Calculations on hydrogen substituting for oxygen (HO) (site 1 of 3) in UO3 (P2_12_12_1, No. 19) (substituted fraction x = 1/24) with GAM yield a computed largest E_g near the Fermi energy of 1.289 eV and a computed occupied-unoccupied gap of 0.016 eV. Experiment gives undoped UO3 (phase not stated) a band gap of 2.3 eV. Calculations on phosphorus substituting for carbon (PC) (site 2 of 2) in W4C3 (I4/mmm, No. 139) (substituted fraction x = 1/15) with PET-OMat-S (machine-learned potential) yield a substitution energy of 1.27 eV. With r²SCAN, we obtain for a neutral nickel vacancy (VNi) (next to 10 Co, 1 Ni and 1 Pd) in Ni2Pd3Co11 (Pm, No. 6) (32-atom cell, chemical potentials of the pure elements) an energy of formation of 1.73 eV. With r²SCAN, we obtain for ordered Ta1.75Nb0.25C (Pm, No. 6) a computed energy gap of 0.00 eV. Calculations on Ni3Pd2Co2 (Imm2, No. 44) with PET-OMat-S (machine-learned potential) yield an average volume per atom of 12.2 Å³ per atom. With r2SCAN+D3(BJ)-ATM, we obtain for the (001) surface of SrPO3F (P21/c) (10.3 Å film) a computed minimum vertical band gap of 5.752 eV. Calculations on the CrAs2 (010) surface (Cmc2_1, No. 36) (17.0 Å thick film) with r²SCAN yield an E_surf of 0.91 J/m². Calculations on the (101) surface of Zr2Sn (I4/mcm) (4.4 Å film) with r²SCAN yield an E_surf of 1.51 J/m². Calculations on a neutral platinum vacancy (VPt) in Pt3Ti2Hf3 (P6_3/mcm, No. 193) (32-atom supercell) with r²SCAN yield an average nearest-neighbor outward relaxation at the defect site of 0.006 Å and a maximum displacement of a host atom from its unrelaxed position of 0.141 Å. With vdW-DF-cx, we obtain for a neutral Zn-on-Ir antisite in YIrZn4 (F-43m) (24-atom cell, from the pure elements) (remark: doubtful: it includes the strain energy of another functional's geometry) an energy of formation of 2.61 eV. Calculations on VMg4N4 (P-43m, No. 215) with GGA-PBEsol yield a N(E) within ~0.4 eV of E_F of 0.338 states/eV per atom, a spin polarization near the Fermi level of 84.29 %, a Voigt–Reuss–Hill shear modulus of 78.34 GPa, a Young's modulus (Voigt–Reuss–Hill average) of 196.5 GPa, a C11 of 248.0 GPa and a C12 of 75.83 GPa. With HSE, we obtain for the (11-20) surface of YSeF (P63/mmc) (3.9 Å film) a computed minimum vertical band gap of 2.394 eV. Calculations on Sn2InCu (P4/mmm, No. 123) with r²SCAN yield an average volume per atom of 22.8 Å³ per atom. Calculations on the Ni3PdPtFe5 (110) surface (P4mm, No. 99) (7.3 Å thick film) with HSE yield a net spin moment of 1.92 μB per atom. With HSE, we obtain for the PtScGe (001) surface (Pnma, No. 62) (7.4 Å thick film) a computed energy gap of 0.00 eV. With EAM (force field), we obtain for Cu4Co3 (R-3m, No. 166) a bulk modulus of 136 GPa. Calculations on a neutral B-on-P antisite in B2NP (P-4m2) (64-atom cell, from the pure elements) with r2SCAN-L (remark: doubtful: it includes the strain energy of another functional's geometry) yield an energy of formation of 0.87 eV. With GGA-PBEsol, we obtain for WMnAl2O8 (Cmmm, No. 65) a largest local magnetic moment (spin contribution) of 2.449 μ_B. With r²SCAN, we obtain for Ti2V4MoWSi4 (Cm) a formation energy from the elements of -0.26 eV atom⁻¹. Calculations on In2Ga3N3As2 (Cm) with GGA-PBEsol yield a computed energy gap of 0.00 eV. With Stillinger-Weber (force field), we obtain for the Hg2CdSSe2 (100) surface (Cmc2_1, No. 36) (6.4 Å thick film) an E_surf of 0.55 J/m². With r²SCAN, we obtain for ordered Hf0.5Ti0.5SSe (C2/m, No. 12) a computed occupied-unoccupied gap of 0.188 eV. With LDA, we obtain for InSiTe3 (C2/m) (remark: doubtful) an electron band mass of 0.09 m_e. With LDA, we obtain for the Rb2P2MnS6 (010) surface (P2_1/c, No. 14) (18.3 Å thick film) an ionization potential of 4.18 eV.